DFT results

Formula & Space group & System & Method & Remark & Result \\
\hline
CsMgRbSn & Amm2 & Sb incorporated on the Sn sublattice (SbSn) (site 1 of 2), site fraction 1/8 & optB88-vdW & doubtful & net spin magnetization integrated over the cell 0.261 μ_B; largest atomic spin magnetic moment 0.050 μ_B \\
Cs$_2$H$_4$Pt & P4$_2$/mnm & Fe incorporated on the Pt sublattice (FePt), site fraction 1/4 & DFT-r2SCAN & - & calculated maximum bandgap in the neighbourhood of the Fermi energy 1.504 eV; calculated ε(lowest unoccupied) − ε(highest occupied) 1.504 eV \\